DFT results

MgNiP in P-6m2 by r2SCAN (remark: without LO-TO splitting) -> ω_max(Γ) 416 cm-1